DFT (LDA) run on Al4Zr2C5 (space group R-3m) finished: mean density of states in a window of roughly ±0.4 eV centred on EF = 0.166 states/eV per atom
DFT (r2SCAN) run on Ga2ScLa(110) surface (space group Fm-3m), thickness t = 10.0 Å finished: calculated band gap Eg = 0.0 eV
MACE-MPA-0 (machine-learned potential) run on NiCuAg6La4 (space group Fmm2) finished: frequency of the highest optical mode at Γ in the computed cell = 164.7 cm-1
BEEF-vdW run on Ga2ZnCuLa(100) surface (space group I-4m2), thickness t = 8.5 Å finished: work function φ = 3.8 eV
EV93 run on MnTlCl3(001) surface (space group Pnma), thickness t = 7.2 Å finished: net magnetization = 1.0 μB per atom
DFT (r2SCAN) run on Pt3Co(111) surface (space group Pm-3m), thickness t = 8.8 Å finished: mean NN distance = 2.678 Å, film thickness (nucleus to nucleus) = 6.663 Å, minimum interatomic distance = 2.656 Å
HSE12 run on ZrTiSn (space group P4/nmm), (101) surface, 10.6 Å film (remark: doubtful: it includes the strain energy of another functional's geometry) finished: surface energy per unit area = 2.2 J/m2
TM run on Hf2PbC (space group P63/mmc), P substituting for C, 1 in 8 (remark: doubtful: it includes the strain energy of another functional's geometry) finished: ΔE_sub = 0.6 eV
optB88-vdW run on famatinite Cu3SbS4 (space group I-42m) finished: mean density of states in a window of roughly ±0.4 eV centred on EF = 0.296 states/eV per atom
DFT (r2SCAN) run on GaAgSc2 (space group Fm-3m), neutral carbon at an interstitial site, 32-site supercell finished: max. displacement of host atoms = 0.478 Å
DFT (r2SCAN) run on cubic antiperovskite Na3SeH finished: compression modulus = 30 GPa
hybrid DFT (HSE06) run on CuSr2O2Br(11-20) surface (space group R-3m), thickness t = 8.0 Å finished: EA = 1.4 eV
GAM run on VNb2O6 (space group P4_2/mnm) (remark: not the ground state) finished: mean density of states in a window of roughly ±0.4 eV centred on EF = 0.371 states/eV per atom, DOS spin polarization near EF = 75.53 %, largest local magnetic moment (spin contribution) = 2.257 μB
DFT (LDA) run on V3TeSe5 (space group Cm) (remark: doubtful: it includes the strain energy of another functional's geometry) finished: formation energy referenced to the C2/m phases of VTe2 and VSe2 = -19.63 meV atom⁻¹
DFT (PBEsol) run on Rh5CrV2 (space group Amm2) (remark: not the ground state) finished: compression modulus = 257 GPa
HSE06@PBE run on α-LiIO3(10-10) surface, thickness t = 9.4 Å finished: IP = 7.5 eV